Simulation summary

ωB97M-V//ωB97X-D3(BJ) predicts that the gas-phase dissociation MoCl2(CO)⁺ → MoCl(CO)⁺ + Cl (remark: not checked against measurements) has a D(0 K) of 3.34 eV.
r²SCAN gives a Pbcn-phase HfO<sub>2</sub> supercell with substitutional doping of 3.12 Y per 100 cations and 1.56 F per 100 anions (zero stress, one Hf<sub>31</sub>YO<sub>63</sub>F special quasirandom structure (SQS)) (remark: not checked against measurements) a pseudocubic lattice parameter, shortest axis of 4.917 angstrom, an intermediate axis length of the pseudocubic unit cell of 5.233 angstrom and a largest pseudocubic lattice parameter of 5.743 angstrom.
harmonic transition-state theory on r²SCAN+rVV10//rev-vdW-DF2 gives Rh(CH<sub>2</sub>CHCH<sub>2</sub>)<sub>3</sub>* → Rh(CH<sub>2</sub>CHCH<sub>2</sub>)<sub>2</sub>(CH<sub>2</sub>CHCH)* + H* on Rh(111) precovered with 5.1 H/nm² (1.57 nm² of surface per periodic cell) (remark: the same calculation in rev-vdW-DF2 missed its lab check on clean surfaces' barriers; any barrier to entering the layer is left out; the slab's lower magnetic state isn't used; may be too fast, as any rise to the separated fragments isn't counted) a log10 of the unblocked reaction probability per gas-surface encounter at 300 °C (no blocking by the layer) of 0.0.
ωB97M(2)//PBE0-D3(BJ) predicts that the gas-phase reaction Mo(OtBu)6 + NH3 → Mo(NH2)(OtBu)5 + tBuOH (remark: not checked against measurements; the barrier from the reactants' complex may be much higher) has a one-step activation enthalpy at 298 K relative to the separated reactants of 175.7 kJ/mol.
HSE gives a vacant N site near the interface of Si<sub>3</sub>N<sub>4</sub> on both polar faces of Al<sub>0.25</sub>Ga<sub>0.75</sub>N (4.0 Å inside the a-Si<sub>3</sub>N<sub>4</sub> layer, measured from interface 2 with the N-face (000-1) of Al<sub>0.25</sub>Ga<sub>0.75</sub>N, site bonded to 3 Si atoms) (remark: one site in one model; a metastable level; not converged with the cell's size; this method missed its lab check; includes rebonding) a ΔQ (+3/+2) of 10.5 amu^½ Å.
r²SCAN+rVV10 gives the etch step (*Si)2(*SiCl)SiCl + HF(g) → (*Si)2(*SiCl)SiF + HCl(g) (HF replacing Cl) on (100) silicon with a 2×1 dimer reconstruction and every dimer atom singly Cl-terminated (computational cell spanning 1.18 nm² in the surface plane) a ΔZPE‡ (relative to the adsorbed state) of -0.07 eV, a ZPE correction to E<sub>TS</sub> (referenced to the separated reactants) of -0.05 eV, a ΔE<sub>ZPE</sub> of adsorption into the pre-reaction state of 0.02 eV and a vibrational zero-point energy of the separated products relative to that of the separated reactants of -0.04 eV.
binary-encounter-Bethe (BEB) theory on Hartree-Fock orbitals with an ωB97M-V threshold gives gaseous As(SH)2 (name: bis(sulfanyl)arsenic) (remark: not checked against measurements) a total ionization cross section at an incident electron energy of 8 eV of 0.0782 Å², a total ionization cross section at an incident electron energy of 10 eV of 0.444 Å², a total ionization cross section at an incident electron energy of 12 eV of 1.28 Å², a total ionization cross section at an incident electron energy of 15 eV of 3.15 Å², a total ionization cross section at an incident electron energy of 20 eV of 6.13 Å² and a total ionization cross section at an incident electron energy of 30 eV of 9.67 Å².
transition-state theory on PBE0-D3(BJ) with Lindemann falloff predicts that the gas-phase reaction Nb((CH3)3CN)(N(CH3)2)3 → NbH((CH3)3CN)(N(CH3)2)2 + CH3NCH2 (remark: the same calculation in ωB97M-V missed its lab check on main-group rates; the saddle lies below the separated products) has a log10 of the first-order rate constant in s⁻¹ at 300 °C under 100 Pa of N<sub>2</sub> of -4.4.
r²SCAN-D4/SMD//B3LYP-D4 predicts that the H<sub>3</sub>PO<sub>4</sub>-assisted aqueous reaction SiF<sub>3</sub>-OSi(NH<sub>2</sub>)<sub>3</sub> + H2O (Si–O cleavage, Si oxynitride cluster model) (extra explicit waters: 3, etchant: 1 M, mechanism: associative) (remark: this method missed its lab check; the change with temperature is unreliable) has a per-bond log10 TST rate (rate in s⁻¹) for 1 M etchant at T = 80 °C of 8.1 and a per-bond log10 TST rate (rate in s⁻¹) for 1 M etchant at T = 160 °C of 8.9.
HSE06 on r²SCAN geometries gives an O atom (bonded to 2 In and 2 Zn at 1.94 to 2.21 Å) in amorphous indium zinc oxide with an atomic In:Zn ratio of 1:3 (quenched sample no. 4, free of defects) (remark: such values missed their lab check; a learned potential made the glass) a ¹⁷O C_Q of -1.00 MHz.
RPBE predicts that a tungsten substitutional on silicon in TiSi (titanium monosilicide) [#62] (remark: not checked against measurements) has a ΔE<sub>f</sub> relative to the most stable W site (Ti-rich limit set by E<sub>f</sub> = 0 for a native defect) of 0.00 eV, a ΔE<sub>f</sub> relative to the most stable W site (Si-rich limit set by E<sub>f</sub> = 0 for a native defect) of 5.40 eV and a formation energy above that of the most favorable W site, for chemical potentials at the middle of their allowed range of 2.20 eV.
ωB97M-V with measured sublimation enthalpies and rev-vdW-DF2's formation energy of the solid predicts that the reaction RhH(PF3)4(g) + SiCl4(g) + 3/2 H2(g) → RhSi(s) + 4 PF3(g) + 4 HCl(g) (remark: this method missed its lab check) has a heat of reaction at 298 K (ΔH) of 2.94 eV.
r²SCAN+rVV10//rev-vdW-DF2 gives the Si-terminated HfSi(210) slab with SiF<sub>3</sub>N(CH<sub>3</sub>)<sub>2</sub> adsorbed (bulk axes b < c < a) (remark: the same calculation in rev-vdW-DF2 missed its lab check on binding energies) a harmonic Gibbs free energy of adsorption at 10 Pa and 200 °C of 0.35 eV, a harmonic Gibbs free energy of adsorption at 10 Pa and 300 °C of 0.63 eV and a harmonic Gibbs free energy of adsorption at 10 Pa and 400 °C of 0.91 eV.
RPBE-D3//r²SCAN+rVV10 gives clean anatase TiO<sub>2</sub>(001) with adsorbed SiCl<sub>4</sub> (coverage 0.78 per nm², reacted: split into SiCl3 (on O and Ti) and Cl (on Ti), 1 Si-Cl bond opened) (remark: not checked against measurements; the real surface's reconstruction is left out; other products may be lower) an adsorption energy of the reacted state relative to the gas-phase molecule (negative if exothermic) of -2.24 eV.
HSE predicts that the hydrogen-oxygen pair (H<sub>i</sub>–O<sub>N</sub>) in w-aluminum nitride (lowest-energy structure taken separately for each charge) (remark: the pair may not be bound; not checked against measurements) has an E(2+/0) - E<sub>VBM</sub> of 2.42 eV, a pressure coefficient of the (+2/0) transition level relative to the valence band maximum of -9 meV/GPa and a d[E<sub>C</sub> − ε(+2/0)]/dP of 52 meV/GPa.
r²SCAN+rVV10//rev-vdW-DF2 predicts that the reaction Mo(NH2)F5* + H* → Mo(NH2)F4* + HF* on Mo/N-terminated β-Mo2N(001) (remark: this method puts whole depositions too far uphill; may include the slab's own magnetism) has a Δ<sub>r</sub>E for separately adsorbed species of -0.78 eV.
r²SCAN ΔSCF predicts that the oxygen-oxygen pair (O<sub>F</sub>–O<sub>F</sub>) in fluorite calcium fluoride (charge 0, atom: F with 4 Ca at 2.30 to 2.46 Å, 3.1 Å from the defect) (remark: such values missed their lab check, which had only other elements) has a F 1s BE shift vs. pristine crystal of 0.13 eV, an initial-state F 1s binding-energy shift with respect to the pristine crystal of 0.18 eV and a final-state term of the F 1s CLS (referenced to the defect-free bulk) of -0.05 eV.
r²SCAN gives the nitrogen-boron pair (N<sub>C</sub>–B<sub>C</sub>) in 4H-silicon carbide (lowest-energy structure taken separately for each charge) (remark: not checked against measurements) a minimum principal component of the elastic dipole tensor for q = 0 (positive = expansive) of 2.7 eV, an intermediate principal elastic dipole component, charge 0 (sign convention: positive = expansive) of 3.2 eV and a maximum eigenvalue of the elastic dipole tensor P<sub>ij</sub> for q = 0 (positive = expansive) of 3.7 eV.
r²SCAN + spin-orbit coupling predicts that LaPtGa [#62] (at the r2SCAN equilibrium geometry, lattice constants ordered b < a < c) has a ballistic-limit conductance per cross-sectional area, current crossing the (001) plane of 0.242 ×10¹⁵ S/m², a ballistic-limit conductance per cross-sectional area, current crossing the (100) plane of 0.287 ×10¹⁵ S/m², a ballistic-limit conductance per cross-sectional area, current crossing the (010) plane of 0.303 ×10¹⁵ S/m², a ballistic-limit conductance per cross-sectional area, current crossing the (110) plane of 0.318 ×10¹⁵ S/m², a ballistic-limit conductance per cross-sectional area, current crossing the (101) plane of 0.269 ×10¹⁵ S/m² and a ballistic-limit conductance per cross-sectional area, current crossing the (011) plane of 0.298 ×10¹⁵ S/m².
ωB97X-D3(BJ) predicts that the pre-reactive complex of the abstraction WO<sub>2</sub>Cl<sub>2</sub> + CH<sub>3</sub> → WO<sub>2</sub>Cl + CH<sub>3</sub>Cl in the gas phase (doublet state) has an entropy relative to the separated reactants at 298 K and 1 bar of -126.2 J/(mol K), a length of the additional W-C bond between the two reactants of 2.79 angstrom, a Mayer bond index of the additional W–C bond joining the two reactants of 0.29, a total Hirshfeld charge of the reactant 1 fragment of -0.12 e and a net spin population on the first reactant fragment of 0.22.
HSE06 + Boltzmann transport with a constant relaxation time gives Zr<sub>4</sub>NiP [#124] (r2SCAN-optimized geometry) (remark: the same calculation in r2SCAN missed its lab check on Hall coefficients for a constant mean free path) an ordinary Hall coefficient for B ∥ a and ω<sub>cτ</sub> ≪ 1 at 295 K (R<sub>H</sub> < 0 for electrons) of 1.64 ×10⁻¹⁰ m³/C, a 295 K low-field ordinary Hall coefficient (B along c, electrons negative, holes positive) of -3.31 ×10⁻¹⁰ m³/C and an orientation-averaged normal Hall coefficient at 295 K (low field, negative for n-type conduction) of -0.009 ×10⁻¹⁰ m³/C.
HISS predicts that interstitial H near the interface of amorphous Al2O3 on β-Ga2O3(-201) (within amorphous Al<sub>2</sub>O<sub>3</sub>, 1.2 Å off interface 2, attached to 1 O in charge state q = +1, to 1 Ga in charge state q = -1) (remark: one site in one model; the same calculation in HSE06 missed its lab check) has an effective Hubbard correlation energy U of the defect at charge 0 of -3.80 eV.
r²SCAN+rVV10 predicts that Ca-substituted perovskite SrTiO<sub>3</sub> (4 Ca on Sr sites per 8 formula units) (one quasi-random cell, (001) film at -3% biaxial strain, space group P42mc) (remark: not checked against measurements; for one orientation of the dopants) has an average distance from Sr to its bonded neighbors of 2.647 angstrom, a smallest nearest-neighbor distance around Sr of 2.443 angstrom, an effective coordination number (ECN) of strontium of 9.8, a greatest distance of any Sr atom from its ideal site of 0.25 angstrom, an average distance from Ca to its bonded neighbors of 2.502 angstrom and a smallest nearest-neighbor distance around Ca of 2.320 angstrom.
r²SCAN predicts that Ba<sub>2</sub>N (dibarium nitride) [#166] (r2SCAN-optimized geometry) (remark: without dispersion, so weakly bound layers or chains may lie too far apart) has a ballistic-limit conductance per cross-sectional area, current crossing the (0001) plane of 0.0605 ×10¹⁵ S/m², a ballistic-limit conductance per cross-sectional area, current crossing the (10-10) plane of 0.230 ×10¹⁵ S/m², a ballistic-limit conductance per cross-sectional area, current crossing the (11-20) plane of 0.242 ×10¹⁵ S/m² and a ballistic-limit conductance per cross-sectional area, current crossing the (10-11) plane of 0.229 ×10¹⁵ S/m².